{"formula": "LaNiZr₂", "sg": "P4/mmm", "xc": "r2SCAN+rVV10", "density of states within about 0.2 eV of the Fermi level [states/eV per atom]": 1.163, "mean Fermi velocity [10⁵ m/s]": 2.689}
{"formula": "La3RuZn2", "sg": "P4/mmm", "case": "-0.8% biaxial strain in the (001) plane", "xc": "MACE-MPA-0 (machine-learned potential)", "remark": "without LO-TO splitting", "highest zone-center phonon [cm-1]": 109}